Calculated properties

Task: estimate the r2SCAN result for CaTiC (P4/nmm).
Answer: density ρ 2.70 g/cm3, energy relative to competing phases 47 meV/atom, cohesive energy 5.40 eV/atom and total DOS at the Fermi energy 0.33 per eV per atom

Q: What does r2SCAN give for Li2(B2H7)(BH4) (Cmmm)?
A: The theoretical E_gap is 6.12 eV.

Task: estimate the r2SCAN result for Y2Si2B (Amm2).
Answer: volume per atom 17.7 Å^3/atom

Q: What does PBEsol+DMFT at 600 K with a fixed double counting give for LuYCo2C2 (P-4m2) (double counting: fixed, bands: pbesol, kelvin: 600)?
A: The magnetic-ion PDOS normalized to the total DOS at the poorer DMFT gap edge (0 when the gap is absent or determined by a wide band) is 0.00 %.

Q: What does HSE06 give for MgCd2Te3 (Cmc2_1)?
A: The theoretical E_gap is 2.13 eV.

Q: What does r2SCAN give for Mn3Ru (P4/mmm)?
A: The incompressibility is 134 GPa.

Q: What does HSE06 give for KMgCoFe3O8 (P3)?
A: The total magnetic moment per atom is 0.00 μB per atom.

Q: What does r2SCAN give for HfNbCu2 (R3m)?
A: The volume per atom is 15.5 Å^3/atom.

Q: What does r2SCAN+rVV10 give for PdAuIn2 (Cmcm)?
A: The volume per atom is 18.9 Å^3/atom.

Q: What does r2SCAN give for a (10-13)-oriented surface of Cs2Pt (cesium platinide) (P-3m1) (remark: perhaps lowered by a distortion)?
A: The E_surf is 0.06 J/m^2.

Task: estimate the r2SCAN+U result for BaNi(SeO4)2 (R-3).
Answer: energy lowering from the most stable collinear to a spiral spin structure 0.0 meV per magnetic atom, deviation from collinearity of the nearest mutually rotated spins in the spin spiral 0.00 degrees and magnitude of the spin-spiral wave vector q 0 ° per nm

Task: estimate the r2SCAN+U+rVV10 result for NiRuCl6 (R3).
Answer: theoretical E_gap 0.15 eV